First-principles data

At the ωB97M-V//ωB97X-D3(BJ) level, the gas-phase dissociative electron attachment e⁻ + Ge(dmamp)2 → Ge(dmamp)⁻ (rearranged) + dmamp (dmamp: 1-dimethylamino-2-methyl-2-propoxo) (remark: not checked against measurements) shows a thermochemical threshold energy at 0 K of 4.06 eV.